Calculated properties

## Ca2 O8 Pt3 (No. 12)
r2SCAN meta-GGA results
bulk modulus: 131 GPa

## Ta2MoSe6 (C2/m)
r2SCAN+rVV10 results
bulk modulus: 42 GPa

## Hf4 Sc1 Ti1 (No. 5)
r2SCAN meta-GGA results
bulk modulus: 100 GPa

## Co1 O8 Te3 Zn1 (No. 5)
r2SCAN+U results
bulk modulus: 52 GPa

## Nb2Ag (Fmmm)
r2SCAN meta-GGA results
bulk modulus: 148 GPa

## skutterudite BaRu4Sb12
r2SCAN meta-GGA results
bulk modulus: 100 GPa

## Ag2AuGeS4 (I-42m)
r2SCAN meta-GGA results
bulk modulus: 67 GPa

## Al1 C2 Hf4 Te1 (No. 187)
r2SCAN meta-GGA results
bulk modulus: 145 GPa

## Pt1 Sb1 Se4 (No. 12)
r2SCAN+rVV10 results
bulk modulus: 40 GPa

## Ge1 In1 Pt5 (No. 123)
r2SCAN meta-GGA results
bulk modulus: 211 GPa

## Cu5 Ge1 Sn1 (No. 123)
r2SCAN meta-GGA results
bulk modulus: 121 GPa

## HfPtCu (Cmcm)
r2SCAN meta-GGA results
bulk modulus: 183 GPa